Zr2MoN3 (space group P-3m1), +1% biaxial strain in the (0001) plane; PET-OMAD-S (machine-learned potential); energy relative to the unstrained structure: 3.073 meV/atom; average in-plane stress (tensile positive): 4.334 GPa
PtNi3GeSi3 (space group Pm), +2% biaxial strain in the (001) plane; MACE-MPA-0 (machine-learned potential); energy relative to the unstrained structure: 6.930 meV/atom; average in-plane stress (tensile positive): 4.038 GPa
Pb3CdSeTe3 (space group Pmmm), -3.6% uniaxial strain along [010], other dimensions held; DFT-PBE (remark: doubtful); energy relative to the unstrained structure: 16.12 meV/atom
Cd3ZnS2Se2 (space group R3m), +3% biaxial strain in the (11-20) plane; Stillinger-Weber (force field); energy relative to the unstrained structure: 16.65 meV/atom; average in-plane stress (tensile positive): 3.428 GPa
ferroelectric LiTaO3 (space group R3c), +1.2% biaxial strain in the (0001) plane; DFT-PBEsol; energy relative to the unstrained structure: 2.115 meV/atom; average in-plane stress (tensile positive): 2.654 GPa
MgZnO2 (space group R-3m), -2% uniaxial strain along [0001]; DFT-PBEsol; energy relative to the unstrained structure: 3.339 meV/atom; longitudinal stress in uniaxial tension (+) or compression (−): -5.392 GPa
BCTSe (BaCu2SnSe4) (space group Ama2), -2% biaxial strain in the (001) plane; DFT-PBE; energy relative to the unstrained structure: 5.371 meV/atom; average in-plane stress (tensile positive): -1.537 GPa
Sn2HfGeSi2N8 (space group Pm), -1.6% biaxial strain in the (001) plane; PET-OMAD-S (machine-learned potential); energy relative to the unstrained structure: 4.796 meV/atom; average in-plane stress (tensile positive): -3.539 GPa